First-principles data

Formula & Space group & System & Theory & Remark & Result \\
\hline
hexagonal Sc$_3$PtGa$_2$Al$_3$ & P$\bar{6}$2m, No. 189 & - & r²SCAN & - & a-axis length 6.677 Å; length of lattice vector c 4.109 Å \\
orthorhombic RhNi$_3$ & Pmmn, No. 59 & - & HSE & - & calculated band gap E$_g$ 0.00 eV \\
monoclinic CdZnSiO$_4$ & P2/m, No. 10 & - & r²SCAN & - & ΔH$_f$ -2.00 eV per atom \\
BaHfAu2Ga2 & P-6m2 & - & GGA-PBEsol & - & C$_{33}$ 113.2 GPa; C$_{44}$ 26.21 GPa; Poisson's ratio ν$_H$ in the Hill approximation 0.301; longitudinal sound velocity v$_l$ (polycrystalline) 3.540 km s⁻¹; transverse elastic wave velocity in the polycrystal 1.889 km s⁻¹; θ$_D$^el 223.4 K \\
trigonal RaAs$_2$O$_6$(11$\bar{2}$0) surface & P$\bar{3}$1m, No. 162 & 9.9 Å thick & GGA-PBEsol & doubtful: the cell isn't fully relaxed & valence band maximum below the vacuum level 6.85 eV \\
Ti3Sn5O16 & C2 & - & HSE & - & average distance between Ti and its 6 nearest neighbours 1.991 Å; average distance between Sn and its 6 nearest neighbours 2.060 Å \\
tetragonal Ti$_2$IrPdCu$_2$Al$_2$ & P$\bar{4}$m2, No. 115 & $\mathrm{Au_{Pd}}$, 1 out of 4 & MACE-MPA-0 (machine-learned potential) & - & substitutional energy 0.63 eV \\
hexagonal NaBC(11$\bar{2}$0) surface & P6$_3$/mmc, No. 194 & 5.6 Å thick & GGA-PBEsol & - & valence band maximum below the vacuum level 2.99 eV \\